Calculated properties

We ran r2SCAN on the (112) face of TlBa₃Cu₈Te₂Se₆ (space group P4/mmm) and found that its surface energy σ is 0.31 J m⁻². We ran r2SCAN on Al₇O₃(PO₄)₅ (space group C2) and found that its high-frequency relative permittivity is 2.35, its lowest optical phonon frequency at Γ is 42 cm⁻¹ and its highest Γ-point phonon frequency including LO–TO splitting is 1241 cm⁻¹.